First-principles data

Formula & Space group & Theory & Calculated minimum vertical gap between the valence and conduction bands [eV] \\
\hline
LiCuMnCl4 & Imma & r2SCAN+U+rVV10 & 2.51 \\